We ran rev-vdW-DF2 on BuPO3H2 adsorbed on Mo(110), with half a layer of O in threefold hollows (2×1) (molecular adsorption, coverage 0.55 nm⁻²) (remark: at best metastable, as a reacted form is lower in r2SCAN+rVV10) and found that its d_min(O_ads-Mo_surf) is 2.18 Å.